Computed values

When ordered W0.75Mo0.25S2 (space group Cm) is calculated with PBE+D3(BJ), the average bond length from W to its 6 closest atoms is 2.405 Å.
When O8SnW3 (space group Immm) is calculated with r2SCAN, the average bond length from W to its 6 closest atoms is 2.018 Å.
When HfMoN4W2 (space group Pm) is calculated with LDA, the average bond length from W to its 6 closest atoms is 2.171 Å and the average bond length from Hf to its 6 closest atoms is 2.199 Å.
When TiMoWReS8 (space group Pmm2) is calculated with PBE+D3(BJ), the average bond length from W to its 6 closest atoms is 2.415 Å.
When NbMoW2Se8 (space group Pmm2) is calculated with r2SCAN+D3(BJ), the average bond length from W to its 6 closest atoms is 2.536 Å.
We ran rev-vdW-DF2 on Mo2SeTe7W2 (space group Pm) and found that its average bond length from W to its 6 closest atoms is 2.695 Å.
When Mo3Se2Te6W (space group Pmm2) is calculated with rev-vdW-DF2, the average bond length from W to its 6 closest atoms is 2.725 Å.
When Mo2S5Se3TaW (space group Pm) is calculated with PBE+D3(BJ), the average bond length from W to its 6 closest atoms is 2.454 Å and the average bond length from Ta to its 6 closest atoms is 2.498 Å.
We ran PBE+D3(BJ) on Mo2S5Se3W2 (space group Pm) and found that its average bond length from W to its 6 closest atoms is 2.456 Å.